rhombohedral Ta5Nb in R-3m, rhombohedral / LDA (VWN) (remark: doubtful: it includes the strain energy of another functional's geometry) / enthalpy of mixing ΔH_mix with respect to pure Fd-3m niobium and Fd-3m tantalum -7.579 meV atom⁻¹